First-principles data

With vdW-DF2, we obtain for the (110) face of Mo-Ni compound MoNi₄ in I4/m, no. 87 (12.2 Å thin film) a vacuum work function of 4.43 eV.
With r2SCAN+D3(BJ), we obtain for the (010) face of hafnium tantalum niobium carbide (HfTaNbC₃) in Imm2, no. 44 (4.5 Å thin film) a vacuum work function of 3.10 eV.
With DFT-PBEsol, we obtain for the (100) face of tungsten titanium oxide (WTiO₄) in I-4m2, no. 119 (7.8 Å thin film) a vacuum work function of 3.95 eV.
Calculations on a sheet of Zn2AsBr in R3m (3 layers) with PBE+D3 (remark: doubtful) yield a vacuum work function of 3.92 eV.
With DFT-r2SCAN, we obtain for the (001) face of MoPt2-type VNi₂ (11.3 Å thin film) a vacuum work function of 4.95 eV.
Calculations on the (10-10) surface of CuSe in P63/mmc (10.1 Å film) with DFT-PBEsol yield a vacuum work function of 5.59 eV.
Calculations on the (10-10) surface of Re3Co in P63/mmc (4.6 Å film) with DFT-PBE yield a vacuum work function of 4.68 eV.
Calculations on a sheet of FeCl2 in R-3m (3 layers) with PW91 yield a vacuum work function of 5.46 eV.
With DFT-r2SCAN, we obtain for the (110) face of B2 LuAu in Pm-3m, no. 221 (20.0 Å thin film) a vacuum work function of 3.66 eV.
With DFT-r2SCAN, we obtain for the (11-20) face of hcp Hf in P6₃/mmc, no. 194 (9.6 Å thin film) a vacuum work function of 3.19 eV. When Hf (P63/mmc) is measured, the work function is 3.6 eV (thermionic).
Calculations on the (100) face of hafnium titanium nitride (HfTiN₂) in P4/nmm, no. 129 (9.4 Å thin film) with rev-vdW-DF2 yield a vacuum work function of 3.72 eV.
With DFT-PBEsol, we obtain for a (111)-oriented film of cobalt silicide (CoSi₂) (approx. thickness 9 Å, Fe instead of the outermost Si) a vacuum work function of 4.09 eV.